Calculations on the reaction N2O* → N2* + O* on Mo(110) precovered with 10.7 O per nm² (1.12 nm² cell) with RPBE//rev-vdW-DF2 (remark: the layer has a lower arrangement that the search missed; the layer rearranges into a higher form than its reference, and a lower one may exist) yield a reverse activation barrier from the separately adsorbed products of 3.53 eV and a transition-state level on the energy profile, with the gas-phase reactant as zero of -0.38 eV.

With RPBE//rev-vdW-DF2, we obtain for NiCl2(ads) → NiCl(ads) + Cl(ads) over Cl-precovered (7.5 per nm²) Al/Ni-terminated NiAl(110) (surface cell area 0.94 nm²) (remark: the saddle has no imaginary mode on a rigid slab; the layer rearranges into a higher form than its reference, and a lower one may exist) a reverse activation barrier from the separately adsorbed products of 1.14 eV, a transition-state level on the energy profile, with the gas-phase reactant as zero of -0.37 eV and a coverage-induced shift of the transition-state energy from its clean-surface value, both relative to the gas phase of 1.27 eV.